## hydroxylated α-cristobalite SiO₂(101) (single silanols, 4.9 OH/nm²), band of the O-H stretch of hydrogen-bonded OH bonded to Si (one mode per cell) at the reacting site before the step O-MoCl4* + SiH4 → O-MoHCl3* + SiH3Cl (earlier: MoCl5 binds at O-H and loses Cl as HCl), computational cell 1.6 nm² in area
DFT (PBEsol) results
remark: such values missed their lab check in r2SCAN+rVV10
harmonic wavenumber: 3428 cm-1

## Si(110) covered with hydrogen except at the reacting site, band of the antisymmetric Si-Cl stretch of Cl bonded to Si (one mode per cell) at the reacting site after the step SiHCl3(g) → SiHCl2* + Cl* (at two bonded surface atoms (bare Ge and bare Ge)), computational cell 1.3 nm² in area
rev-vdW-DF2 results
remark: the product may have lower forms
harmonic wavenumber: 542 cm-1

## molybdenite (MoS₂) (P6₃/mmc, no. 194), C_S-V_S pair, 2H polytype, at the measured lattice, charge 0, C3v symmetry, local vibrational mode: the highest of 2, 2-fold degenerate
r2SCAN meta-GGA results
harmonic wavenumber: 739 cm-1
harmonic wavenumber (from the fewer displacements used to compare functionals): 741 cm-1
harmonic wavenumber (¹³C in place of ¹²C at the defect's C): 712 cm-1

## amorphous InGaZnO4 with 6.9 OH per nm², band of the Ga-O stretch of O bonded to Ga and Si (mixed with the antisymmetric Si-Cl stretch of Cl bonded to Si; one mode per cell) at the reacting site before the step O-Si(SiCl3)Cl2* + H2O → O-Si(SiCl3)Cl(OH)* + HCl (earlier: Si2Cl6 binds at O-H and loses Cl as HCl; SiCl3 = trichlorosilyl), 1.2 nm² cell
r²SCAN+rVV10 results
remark: such values missed their lab check in r2SCAN+rVV10; one small patch, and a learned potential made the glass
harmonic wavenumber: 577 cm-1
harmonic wavenumber with D in place of H: 575 cm-1

## β-phase Si₃N₄ (0001) surface with areal densities of 6.0 OH/nm² and 6.0 NH/nm², band of the symmetric C-H stretch of CH3 bonded to Si (3 modes per cell) at the reacting site after the step O-H* + SiMe3(NMe2) → O-SiMe3* + HNMe2, computational cell 1.5 nm² in area
DFT (PBEsol) results
remark: such values missed their lab check in r2SCAN+rVV10; the product may have lower forms
harmonic wavenumber (intensity-weighted mean): 2942 cm-1

## hydroxyl-terminated monoclinic HfO₂(-111) with 2.3 terminal and 2.3 bridged OH per nm², band of the C-H stretch of CH2 bonded to C and Ga (the lower in wavenumber of 2 such; one mode per cell) at the reacting site after the step O-H* + GaEt3 → O-GaEt2* + C2H6, computational cell 1.3 nm² in area
rev-vdW-DF2 results
remark: such values missed their lab check in r2SCAN+rVV10; the product may have lower forms
harmonic wavenumber: 2870 cm-1

## bare Mo(110), gain peak (mostly the N-C stretch of CH3 bonded to N) in the infrared difference spectrum (after less before, reacting groups only, field normal to the surface, 20 cm-1 line width) of the step NMe2* → NMe* + CH3* (earlier: NMe2 is adsorbed alone), 1.1 nm² cell
r²SCAN+rVV10 results
remark: such values missed their lab check in r2SCAN+rVV10; the product may have lower forms
harmonic wavenumber: 1072 cm-1

## GaN(10-10), with one NH2 on each top Ga and one H on each top N, band of the rock of NH2 bonded to Ga (4 modes per cell) at the reacting site before the step N-H* + HfCl4 → N-HfCl3* + HCl, 1.0 nm² cell
r²SCAN+rVV10 results
harmonic wavenumber (intensity-weighted mean): 847 cm-1
harmonic wavenumber with D in place of H: 622 cm-1

## OH-terminated α-Al₂O₃(0001) with 15.3 bridging OH nm⁻², band of the twist of CH2 bonded to two C (one mode per cell) at the reacting site after the step O-H* + Si(nPr)Cl3 → O-Si(nPr)Cl2* + HCl, computational cell 1.4 nm² in area
rev-vdW-DF2 results
remark: such values missed their lab check in r2SCAN+rVV10; the product may have lower forms
harmonic wavenumber: 1285 cm-1

## bixbyite In₂O₃, N_O-Zn_In pair, charge -1, C1 symmetry, local vibrational mode: the only one, mainly a stretch of In-N
HSE06 at r²SCAN's lattice results
remark: its lab check passed, but had no case like this
harmonic wavenumber: 680 cm-1

## (-111)-oriented monoclinic ZrO₂ with a bare surface, band of the symmetric Si-C stretch of CH3 bonded to Si (one mode per cell) at the reacting site after the step SiMe3(NMe2) → SiMe3* + NMe2*, computational cell 1.3 nm² in area
rev-vdW-DF2 results
remark: such values missed their lab check in r2SCAN+rVV10; the product may have lower forms
harmonic wavenumber: 603 cm-1

## clean Ru(0001), band of the up-and-down vibration of H bonded to three Ru (the lower in wavenumber of 2 such; one mode per cell) at the reacting site after the step SiH2* → SiH* + H* (earlier: SiH4 dissociates at its bond to H, then the fragment gives H to the face), computational cell 1.0 nm² in area
rev-vdW-DF2 results
remark: such values missed their lab check in r2SCAN+rVV10; one H had left the Si atom beforehand, which the equation doesn't show; the product may have lower forms
harmonic wavenumber: 1130 cm-1